Simulation summary

HSE06 on r2SCAN geometries run on amorphous 1:3:6 indium-gallium-zinc oxide, O atom (bonded to 1 In, 1 Ga and 1 Zn at 1.83 to 2.12 Å), quenched, defect-free, sample ID 2 (remark: such values missed their lab check; a learned potential made the glass) finished: ¹⁷O quadrupole coupling C_Q (eQV_zz/h) = 4.25 MHz
r2SCAN+rVV10 run on germanium (100) surface in the 2×1 reconstruction with one bromine atom at each end of every dimer, etch step (*Ge)2GeBr2 + HF(g) → (*Ge)GeBr2F + *GeH (HF breaking the Ge-Ge back bond; once the site has reacted with 1 Br2), computational cell spanning 1.28 nm² in the surface plane (remark: includes the strain of a crowded layer; other bonds change too; the saddle covers only a later part of the step) finished: ZPE correction to the activation energy from the adsorbed state = -0.17 eV, ΔZPE (separated reactants → TS) = -0.11 eV
transition-state theory with Eckart tunneling on r2SCAN-D4//ωB97X-D3(BJ) run on gas-phase reaction Al(CH3CH(CH3)O)(CH3)2 + Si(OH)(NH2)3 → Al(CH3CH(CH3)O)(OSi(NH2)3)(CH3) + CH4, second reactant: a molecular model of a silanol on nitride; surface modeled: silicon nitride (remark: not checked against measurements; overstated, as the saddle lies below the reactants) finished: log10 of the high-pressure-limit rate constant (cm³ molecule⁻¹ s⁻¹) at 100 °C = -10.8, log10 of the high-pressure-limit rate constant (cm³ molecule⁻¹ s⁻¹) at 200 °C = -12.1, log10 of the high-pressure-limit rate constant (cm³ molecule⁻¹ s⁻¹) at 300 °C = -13.0, log10 of the high-pressure-limit rate constant (cm³ molecule⁻¹ s⁻¹) at 400 °C = -13.6
HSE06-D3(BJ)//r2SCAN+rVV10 run on fluorinated m-HfO₂(1̄11) with 18.3 F/nm², ligand transfer F* + AlCl(CH3)2 → CH3* + AlFCl(CH3), which hands CH3 to a top Hf atom (originally bonded to 5 F and 3 O), simulation cell with a 1.31 nm² cross-section parallel to the surface (remark: r2SCAN+rVV10 missed its lab check on barriers; a higher saddle may lie on the way; other bonds change too; the barrier may be largely the molecule's release from another site; the starting site has a lower form; the surface is metastable, as it has a lower form) finished: forward activation barrier starting from the adsorbed reactant = 1.10 eV, ETS − E_separated reactants = -0.48 eV, energy barrier of the back reaction from the adsorbed products = 0.72 eV, maximum energy climb along the path through desorption, from any state to a later one = 1.89 eV
DFT-r2SCAN run on amorphous 4:1:1 indium-gallium-zinc oxide, Ga atom (bonded to 5 O at 1.86 to 2.20 Å), quenched, defect-free, sample ID 1 (remark: such values missed their lab check; a learned potential made the glass) finished: ⁷¹Ga C_Q = 23.0 MHz, EFG asymmetry parameter η = 0.56
PBEsol ΔSCF on r2SCAN+rVV10 geometries run on clean amorphous InGaZnO₄, surface O atom (bonded to 3 Zn, and to Si of the adsorbate; 1.6 Å below the adsorbate-free surface's top heavy atom) beside intact adsorbed SiCl4, surface coverage 0.86 nm⁻² (remark: its lab check passed, but had no case like this; one small patch, and a learned potential made the glass; at best metastable, as a reacted form is lower) finished: O 1s XPS binding energy referred to the vacuum level of the surface before adsorption and calibrated to a single measured peak = 537.41 eV, O 1s binding energy shift relative to the substrate peak = 1.32 eV
B2GP-PLYP-D3(BJ)//ωB97X-D3(BJ) run on electron-induced heterolysis RuO(OH) → RuO⁺ + OH⁻ in the gas phase (remark: not checked against measurements; a ground state's spin is unsure) finished: thermodynamic threshold energy at 0 K = 10.54 eV
PBEsol ΔSCF on r2SCAN geometries run on beta-silicon nitride, C-for-Si substitution complexed with an O-for-N substitution, charge -1, on the N site with 3 Si at 1.73 to 1.74 Å, atom: C with 3 N at 1.51 to 1.54 Å and 1 Si at 1.95 Å, part of the defect (remark: such values missed their lab check) finished: C 1s core-level binding energy shift relative to substitutional C on the Si site in charge state 0 = -3.82 eV
DFT-PBEsol run on hcp titanium, Cu-vacancy complex, at the lowest point of the migration energy curve finished: on-site magnetic moment of the solute = 0.0 Bohr magnetons, ΔM_tot (defective minus pristine cell) = 0.0 Bohr magnetons
transition-state theory on r2SCAN+rVV10 run on α-cristobalite SiO₂(101) with 4.9 Q³ silanols per nm², bis(ethylcyclopentadienyl)ruthenium adsorbed on a full inhibitor layer of (dimethylamino)trimethylsilane (bound by SiMe3(NMe2) + H* → SiC3H9* + C2H7N; 2.5 per nm²), surface cell area 1.63 nm², p = 10 Pa (remark: not checked against measurements; with estimated vibrations) finished: log10 of the equilibrium fractional coverage by the intact molecule at 250 °C, ignoring reactions = -9.1
r2SCAN+rVV10 run on amorphous SiBCN with 8% H (modelled as Si28B24N54C8H10), reaction Si-C + HF → Si-F + H-C of one molecule with one Si-C bond, at one 1.82 Å bond picked for a low transition state, with the attacked Si bonded to 3 N and 1 C, and the leaving C to 1 B and 2 Si at angles of 106° and 133° to the bond, in the product (remark: the glass is a bond-switching model; other bonds change too; the attacked bond doesn't fully break) finished: separation between the Si under attack and the departing C = 1.95 Å, d(Si–F) between the attacked atom and the F from the molecule = 1.72 Å, F–H distance (F from the molecule, H the transferred atom) = 2.27 Å, interatomic distance between the departing C and the migrating H = 1.11 Å
optB88-vdW//rev-vdW-DF2 run on RhCl(CO)₂(a) → RhCl(CO)(a) + CO(a) on oxygen-precovered rhodium (111) at 9.9 O nm⁻², 1.01 nm² of surface per periodic cell (remark: the same calculation in rev-vdW-DF2 missed its lab check on clean surfaces' barriers; the layer rearranges into a higher form than its reference, and a lower one may exist; the search may have missed a lower arrangement of the layer; the barrier may be far too high, as the top wasn't joined to the reactant; no saddle, as the path falls straight to the products) finished: maximum energy along the proposed reaction path, relative to the adsorbed reactant = 1.22 eV, maximum energy along the proposed reaction path, relative to the gas-phase reactant = -0.85 eV
DFT-r2SCAN run on amorphous 2:1:2 indium-gallium-zinc oxide, Zn atom (bonded to 4 O; 3.04 Å from the defect) at interstitial H (charge +1; as a hydroxyl; nearest metals In at 2.6 Å, In at 2.7 Å, Zn at 2.7 Å, Zn at 2.8 Å and Zn at 3.0 Å) (remark: such values missed their lab check; a learned potential made the glass) finished: ⁶⁷Zn quadrupolar coupling constant C_Q = -21.8 MHz, EFG asymmetry parameter η = 0.88
DFT-HSE06 run on near-interfacial V_O defect with one F atom added, a-Al₂O₃ on a-InGaZnO₄, depth in a-InGaZnO₄ = 0.7 Å, relative to interface 2 (remark: one site in one model; a lower structure may be missing; not checked against measurements) finished: binding energy of F relative to interstitial F at 6.3 Å into the amorphous InGaZnO₄, positive for bound, EF at the a-InGaZnO₄ VBM = -0.45 eV, E_bind (> 0 if bound) relative to interstitial F 6.3 Å into amorphous InGaZnO₄, EF at mid-gap (a-InGaZnO₄) = 2.17 eV
rev-vdW-DF2 with spin-orbit coupling run on 5-layer stack of MoS2 in AbA BcB CbC AcA CbC stacking, stacking listed bottom to top, anions in uppercase (remark: not checked against measurements) finished: conduction-band minimum (CBM) located 0.53 of the way from Γ to K, measured from the upper-surface vacuum level = -4.619 eV, proportion of the conduction-band-edge state localised in layer 1 from the bottom = 5 %, proportion of the conduction-band-edge state localised in layer 2 from the bottom = 15 %, proportion of the conduction-band-edge state localised in layer 3 from the bottom = 31 %, proportion of the conduction-band-edge state localised in layer 4 from the bottom = 37 %, proportion of the conduction-band-edge state localised in layer 5 from the bottom = 12 %
r2SCAN+rVV10 run on native oxide of molybdenum, modeled as amorphous MoO₃ with 4.1 OH per nm², inhibitor layer of butanethiol (bound by BuSH + OH* → C4H9S* + H2O), cell footprint 1.46 nm² (remark: this method missed its lab check on layers' densities and losses; one patch of a glass that a learned potential made; the full layer is unfavourable at 200 °C and 100 Pa; this layer may not form) finished: reaction energy per additional molecule on increasing the coverage from 3.4 to 4.1 nm⁻² = 0.26 eV